Ti3TeS8 (space group R-3m) was studied in HSE, where its computed 1L band gap equals 1.18 eV. Within r²SCAN, an electron trapped by its own lattice distortion in Ruddlesden–Popper Sr3Ti2O7 (remark: no self-trapped carrier was found) is found to have a self-trapping energy E_ST of 0.00 eV. BiInSeS2 (space group P21/m) was studied in r2SCAN+rVV10, where its E_above_hull equals 110 meV/atom, its E_coh equals 3.31 eV per atom, its crystallographic density D_x equals 5.81 g cm⁻³ and its formation enthalpy with spin-orbit coupling equals -0.442 eV per atom. Within r²SCAN, a (001)-oriented CaRhBN surface (space group P4/nmm) (terminated by CaN over B) is found to have a shift of the outer Ca atoms toward the vacuum, relative to the slab midplane of -0.04 Å and a shift of the outer N atoms toward the vacuum, relative to the slab midplane of 0.01 Å. a (0001)-oriented Ti2GeC MAX phase surface (space group P6_3/mmc) (terminated by Ti over C) was studied in r²SCAN, where its work function equals 4.67 eV. Al on Ga's site next to a vacancy of In in InGaZnO4 (space group P2/m) (an ordered alloy) was studied in r²SCAN (remark: Al_Ga–v_In(-2) can rearrange into a lower defect; Al_Ga–v_In can rearrange into a lower defect), where its complex binding energy for Al_Ga[0] + V_In[2−] ⇌ (Al_Ga–V_In)[2−] (energy released on pairing) equals 0.00 eV. Within r²SCAN, a (100)-oriented BaCuSi surface (space group P2_13) (terminated by Cu over Ba) is found to have a work function of 2.85 eV. The (110) surface of Ba2CaWO6 (space group I4/m) (ending in half a plane of Ba over O, from the bulk band edges) was studied in r²SCAN, where its electron affinity χ equals 0.91 eV. A Li-on-Zn substitution in RbZn2(BO3)Cl2 (space group R32) (in the growth that favours it most) was studied in r2SCAN with HSE06 band edges (remark: further charges may be stable), where its formation energy (charge 0, Fermi level at VBM) equals 1.58 eV and its formation energy (charge -1, Fermi level at VBM) equals 3.33 eV. Within r²SCAN, the (110) surface of ErAl2 (space group Fd-3m) (ending in half a plane of Al over ErAl) is found to have an average surface stress (f_xx + f_yy)/2 (positive in tension) of 0.8 N/m. Within r2SCAN with HSE06 band edges, K on Ba's site in Ba2TiO4 (space group P21/c) (site 4e at 0.31 0.16 0.07) is found to have a (0/−) thermodynamic transition level above the valence band edge of 1.10 eV and a (0/−) thermodynamic transition level below the conduction band edge of 4.64 eV. Within r²SCAN, Sr3BiO6 (space group R-3) is found to have a magnetization M of 0.10 μ_B/atom.